Calculated properties

the reaction CHNH* → CH* + NH* on Ni-terminated δ-Ni2Si(100) (axes b < a < c); harmonic transition-state theory on rev-vdW-DF2 (remark: this method missed its lab check on barriers); log₁₀ of the forward rate constant kf (s⁻¹) at 200 °C: -1.5; log₁₀ of the forward rate constant kf (s⁻¹) at 300 °C: 1.1; log₁₀ of the forward rate constant kf (s⁻¹) at 400 °C: 2.9; common logarithm of the rate constant of the back reaction in s⁻¹ per site, at 300 °C and unit coverages: 4.9
reaction RuO(OH)* + H* → RuO* + H2O* on the Ru(0001) surface; harmonic transition-state theory on optB88-vdW//rev-vdW-DF2 (remark: the same calculation in rev-vdW-DF2 missed its lab check on barriers; the saddle is only one stage's, and another may be higher; DFT didn't follow the whole path; the saddle is mainly another motion than the bond's breaking); log10(kf/s⁻¹) at 200 °C, per site at unit coverages: 0.4; log10(kf/s⁻¹) at 300 °C, per site at unit coverages: 2.8; log10(kf/s⁻¹) at 400 °C, per site at unit coverages: 4.4; common logarithm of the rate constant of the back reaction in s⁻¹ per site, at 300 °C and unit coverages: 8.6
reaction cyclo[CH2CH2CH2CHCHCH]* → chd* + H* on Al-terminated γ-TiAl(110), chd: 1,3-cyclohexadiene; harmonic transition-state theory on r2SCAN+rVV10//rev-vdW-DF2 (remark: the same calculation in rev-vdW-DF2 missed its lab check on barriers; the slab's lower magnetic state isn't used); log₁₀ of the forward rate constant kf (s⁻¹) at 200 °C: 3.7; log₁₀ of the forward rate constant kf (s⁻¹) at 300 °C: 5.4; log₁₀ of the forward rate constant kf (s⁻¹) at 400 °C: 6.6; common logarithm of the rate constant of the back reaction in s⁻¹ per site, at 300 °C and unit coverages: 5.4
bond-breaking step that turns adsorbed NiI2 into adsorbed NiI plus iodine adatom on Ni/Si-terminated NiSi(111); harmonic transition-state theory on RPBE//rev-vdW-DF2; log₁₀ of the forward rate constant kf (s⁻¹) at 200 °C: 11.8; log₁₀ of the forward rate constant kf (s⁻¹) at 300 °C: 11.9; log₁₀ of the forward rate constant kf (s⁻¹) at 400 °C: 12.0; common logarithm of the rate constant of the back reaction in s⁻¹ per site, at 300 °C and unit coverages: 5.8
MoO(CH3)Cl2(ads) → MoOCl2(ads) + CH3(ads) on Mo(110); harmonic transition-state theory on r2SCAN+rVV10//rev-vdW-DF2 (remark: the same calculation in rev-vdW-DF2 missed its lab check on barriers; a bond is so stretched that an adsorbate may be little more than its pieces; the barrier may be far too high, as the path may not begin at the reactant's lowest pose; further bonds break past the saddle); log₁₀ of the forward rate constant kf (s⁻¹) at 200 °C: 9.8; log₁₀ of the forward rate constant kf (s⁻¹) at 300 °C: 10.3; log₁₀ of the forward rate constant kf (s⁻¹) at 400 °C: 10.6
Rh(CH2CHCH)(CO)2(ads) → Rh(CO)2(ads) + CH2CHCH(ads) on Rh(111); harmonic transition-state theory on RPBE//rev-vdW-DF2 (remark: DFT didn't follow the whole path); log₁₀ of the forward rate constant kf (s⁻¹) at 200 °C: 7.3; log₁₀ of the forward rate constant kf (s⁻¹) at 300 °C: 8.4; log₁₀ of the forward rate constant kf (s⁻¹) at 400 °C: 9.2; common logarithm of the rate constant of the back reaction in s⁻¹ per site, at 300 °C and unit coverages: 9.7
fragmentation of adsorbed CCCCC into CCC and C2 adspecies on Si-terminated CoSi2(111); harmonic transition-state theory on optB88-vdW//rev-vdW-DF2 (remark: the same calculation in rev-vdW-DF2 missed its lab check on barriers; the surface itself rearranges); log₁₀ of the forward rate constant kf (s⁻¹) at 200 °C: -2.5; log₁₀ of the forward rate constant kf (s⁻¹) at 300 °C: 0.3; log₁₀ of the forward rate constant kf (s⁻¹) at 400 °C: 2.3; common logarithm of the rate constant of the back reaction in s⁻¹ per site, at 300 °C and unit coverages: 7.1
cleavage of hydrogen from surface-bound C2H5, with C2H4 and H both staying adsorbed, on Mo3Si(110) terminated by silicon; harmonic transition-state theory on optB88-vdW//rev-vdW-DF2 (remark: the same calculation in rev-vdW-DF2 missed its lab check on barriers); log₁₀ of the forward rate constant kf (s⁻¹) at 200 °C: 0.5; log₁₀ of the forward rate constant kf (s⁻¹) at 300 °C: 2.5; log₁₀ of the forward rate constant kf (s⁻¹) at 400 °C: 4.0; common logarithm of the rate constant of the back reaction in s⁻¹ per site, at 300 °C and unit coverages: 9.6
NH3(a) → NH2(a) + H(a) on the Pt(111) facet; harmonic transition-state theory on r2SCAN+rVV10//rev-vdW-DF2 (remark: the same calculation in rev-vdW-DF2 missed its lab check on barriers); log₁₀ of the forward rate constant kf (s⁻¹) at 200 °C: -0.7; log₁₀ of the forward rate constant kf (s⁻¹) at 300 °C: 1.6; log₁₀ of the forward rate constant kf (s⁻¹) at 400 °C: 3.3; common logarithm of the rate constant of the back reaction in s⁻¹ per site, at 300 °C and unit coverages: 5.4; log10 of the reactive uptake coefficient per gas-surface collision at T = 300 °C: -2.6
Langmuir–Hinshelwood reaction between C6H6* and O* giving cyclo[CCHCHCHCHCH]* and OH* on Ir(211); harmonic transition-state theory on r2SCAN+rVV10//rev-vdW-DF2 (remark: the same calculation in rev-vdW-DF2 missed its lab check on barriers); log10(kf/s⁻¹) at 200 °C, per site at unit coverages: -4.2; log10(kf/s⁻¹) at 300 °C, per site at unit coverages: -1.1; log10(kf/s⁻¹) at 400 °C, per site at unit coverages: 1.0; common logarithm of the rate constant of the back reaction in s⁻¹ per site, at 300 °C and unit coverages: 0.3
step c-[C(CH2CH3)CH2CH2CH2CH2](ad) → c-[C(CH2CH3)CH2CH2CH2CH](ad) + H(ad) on the Si-terminated (011) facet of IrSi (b < a < c); harmonic transition-state theory on rev-vdW-DF2 (remark: this method missed its lab check on barriers); log₁₀ of the forward rate constant kf (s⁻¹) at 200 °C: 3.9; log₁₀ of the forward rate constant kf (s⁻¹) at 300 °C: 5.5; log₁₀ of the forward rate constant kf (s⁻¹) at 400 °C: 6.7; common logarithm of the rate constant of the back reaction in s⁻¹ per site, at 300 °C and unit coverages: 7.9
CH3C(CH)CH* dissociation into CH3CCH* and CH* on the Al/Ni-terminated NiAl(110) surface; harmonic transition-state theory on RPBE//rev-vdW-DF2; log₁₀ of the forward rate constant kf (s⁻¹) at 200 °C: 2.8; log₁₀ of the forward rate constant kf (s⁻¹) at 300 °C: 4.5; log₁₀ of the forward rate constant kf (s⁻¹) at 400 °C: 5.8; common logarithm of the rate constant of the back reaction in s⁻¹ per site, at 300 °C and unit coverages: 4.4
surface reaction TaI5(ads) + SiH3(ads) → TaI4(ads) + SiH3I(ads) on Si-terminated TaSi2(10-12); harmonic transition-state theory on rev-vdW-DF2 (remark: this method missed its lab check on barriers; close to its periodic image, so may depend on the cell's size; the barrier may be far too high, as the path may not begin at the reactant's lowest pose; further bonds break past the saddle); log10(kf/s⁻¹) at 200 °C, per site at unit coverages: 1.0; log10(kf/s⁻¹) at 300 °C, per site at unit coverages: 3.1; log10(kf/s⁻¹) at 400 °C, per site at unit coverages: 4.6; common logarithm of the rate constant of the back reaction in s⁻¹ per site, at 300 °C and unit coverages: 2.7
the reaction SiBr2CH3* → CH3* + SiBr2* on Si-terminated tetragonal WSi2(112); harmonic transition-state theory on RPBE//rev-vdW-DF2 (remark: only an estimate, as no saddle converged); log₁₀ of the forward rate constant kf (s⁻¹) at 200 °C: -1.3; log₁₀ of the forward rate constant kf (s⁻¹) at 300 °C: 1.1; log₁₀ of the forward rate constant kf (s⁻¹) at 400 °C: 2.8; common logarithm of the rate constant of the back reaction in s⁻¹ per site, at 300 °C and unit coverages: 0.2
the reaction CH2NH* → CHNH* + H* on Ru/Si-terminated CsCl-type RuSi(110); harmonic transition-state theory on r2SCAN+rVV10//rev-vdW-DF2 (remark: the same calculation in rev-vdW-DF2 missed its lab check on barriers); log₁₀ of the forward rate constant kf (s⁻¹) at 200 °C: 7.2; log₁₀ of the forward rate constant kf (s⁻¹) at 300 °C: 8.3; log₁₀ of the forward rate constant kf (s⁻¹) at 400 °C: 9.1; common logarithm of the rate constant of the back reaction in s⁻¹ per site, at 300 °C and unit coverages: 8.5; log10 of the reactive uptake coefficient per gas-surface collision at T = 300 °C: 0.0
reaction Rh(C2H4)2(Cp)* → Rh(cyclo[CCHCHCHCH])(C2H4)2* + H* on Si-terminated MnP-type RhSi(011) (axes b < a < c); harmonic transition-state theory on rev-vdW-DF2 (remark: this method missed its lab check on barriers); log₁₀ of the forward rate constant kf (s⁻¹) at 200 °C: 7.6; log₁₀ of the forward rate constant kf (s⁻¹) at 300 °C: 8.5; log₁₀ of the forward rate constant kf (s⁻¹) at 400 °C: 9.1; common logarithm of the rate constant of the back reaction in s⁻¹ per site, at 300 °C and unit coverages: -1.4; log10 of the reactive uptake coefficient per gas-surface collision at T = 300 °C: -1.7
the reaction TiI4* + SiH3* → TiI3* + SiH3I* on Si-terminated C54-TiSi2(111); harmonic transition-state theory on rev-vdW-DF2 (remark: this method missed its lab check on barriers); log10(kf/s⁻¹) at 200 °C, per site at unit coverages: 7.3; log10(kf/s⁻¹) at 300 °C, per site at unit coverages: 8.1; log10(kf/s⁻¹) at 400 °C, per site at unit coverages: 8.7
reaction Si(CH3)(OCH(CH2N(CH3)2)(CH3))* → SiOCH(CH2N(CH3)2)(CH3)* + CH3* on Cu(111); harmonic transition-state theory on RPBE//rev-vdW-DF2; log₁₀ of the forward rate constant kf (s⁻¹) at 200 °C: -2.2; log₁₀ of the forward rate constant kf (s⁻¹) at 300 °C: 0.4; log₁₀ of the forward rate constant kf (s⁻¹) at 400 °C: 2.3; common logarithm of the rate constant of the back reaction in s⁻¹ per site, at 300 °C and unit coverages: 9.7
decomposition of CHCCH* to CHC* + CH* on the Si-terminated (10-11) facet of hexagonal-phase MoSi2; harmonic transition-state theory on rev-vdW-DF2 (remark: this method missed its lab check on barriers); log₁₀ of the forward rate constant kf (s⁻¹) at 200 °C: -6.5; log₁₀ of the forward rate constant kf (s⁻¹) at 300 °C: -3.0; log₁₀ of the forward rate constant kf (s⁻¹) at 400 °C: -0.6; common logarithm of the rate constant of the back reaction in s⁻¹ per site, at 300 °C and unit coverages: -0.9
bond-breaking step that turns adsorbed CH3CH(CH3)CH3 into adsorbed CH3CH(CH2)CH3 plus hydrogen adatom on Al/Co-terminated CoAl(110); harmonic transition-state theory on optB88-vdW//rev-vdW-DF2 (remark: the same calculation in rev-vdW-DF2 missed its lab check on barriers); log₁₀ of the forward rate constant kf (s⁻¹) at 200 °C: 4.9; log₁₀ of the forward rate constant kf (s⁻¹) at 300 °C: 6.2; log₁₀ of the forward rate constant kf (s⁻¹) at 400 °C: 7.1; common logarithm of the rate constant of the back reaction in s⁻¹ per site, at 300 °C and unit coverages: 5.4; log10 of the reactive uptake coefficient per gas-surface collision at T = 300 °C: -4.8
step c-[C(CH3)(SiH3)CHCHCHCH](ad) → c-[C(CH3)(SiH2)CHCHCHCH](ad) + H(ad) on the Si-terminated (011) facet of PtSi (b < a < c); harmonic transition-state theory on RPBE//rev-vdW-DF2 (remark: the barrier may be too low, as DFT didn't follow the whole path); log₁₀ of the forward rate constant kf (s⁻¹) at 200 °C: 7.8; log₁₀ of the forward rate constant kf (s⁻¹) at 300 °C: 8.5; log₁₀ of the forward rate constant kf (s⁻¹) at 400 °C: 9.0; common logarithm of the rate constant of the back reaction in s⁻¹ per site, at 300 °C and unit coverages: -0.7; log10 of the reactive uptake coefficient per gas-surface collision at T = 300 °C: -6.7
bond-breaking step that turns adsorbed Ti(NH3) into adsorbed Ti(NH2) plus hydrogen adatom on N/Ti-terminated TiN(100); harmonic transition-state theory on rev-vdW-DF2 (remark: this method missed its lab check on barriers; the barrier may be too low, as DFT didn't follow the whole path); log₁₀ of the forward rate constant kf (s⁻¹) at 200 °C: 9.0; log₁₀ of the forward rate constant kf (s⁻¹) at 300 °C: 9.7; log₁₀ of the forward rate constant kf (s⁻¹) at 400 °C: 10.2; common logarithm of the rate constant of the back reaction in s⁻¹ per site, at 300 °C and unit coverages: 6.2
transfer of CH3 from adsorbed Al(CH3) to the Al/Ir-terminated IrAl(110) surface, leaving Al*; harmonic transition-state theory on optB88-vdW//rev-vdW-DF2 (remark: the same calculation in rev-vdW-DF2 missed its lab check on barriers; the barrier may be too low, as DFT didn't follow the whole path); log₁₀ of the forward rate constant kf (s⁻¹) at 200 °C: -5.1; log₁₀ of the forward rate constant kf (s⁻¹) at 300 °C: -2.0; log₁₀ of the forward rate constant kf (s⁻¹) at 400 °C: 0.1; common logarithm of the rate constant of the back reaction in s⁻¹ per site, at 300 °C and unit coverages: 6.2
the reaction Ta(NH)Br2* → TaNBr2* + H* on N-terminated ε-TaN(10-11); harmonic transition-state theory on RPBE//rev-vdW-DF2; log₁₀ of the forward rate constant kf (s⁻¹) at 200 °C: 3.2; log₁₀ of the forward rate constant kf (s⁻¹) at 300 °C: 4.9; log₁₀ of the forward rate constant kf (s⁻¹) at 400 °C: 6.1; common logarithm of the rate constant of the back reaction in s⁻¹ per site, at 300 °C and unit coverages: -1.3